DFT results

compound, space group, system, theory, result
C10H6B2F4N4, C2/m, -, rVV10, theoretical smallest valence-to-conduction band gap at the same k-point 3.622 eV
Fe7Ir, P4/mmm, -, PBEsol, volume per atom 12 Å³/atom
ThZrTiO6, Cm, -1.6% uniaxial strain along [100], HSE06, theoretical smallest valence-to-conduction band gap at the same k-point 5.112 eV; E_strained − E_unstrained 1.765 meV/atom; uniaxial stress (tension positive) -2.552 GPa
Zr6IrSb2, P-62m, "(0001) biaxial strain, ε∥ = +2.4%, ε⊥ = 0", MACE-MPA-0 (machine-learned potential), E_strained − E_unstrained 20.28 meV/atom; average in-plane stress (tensile positive) 5.869 GPa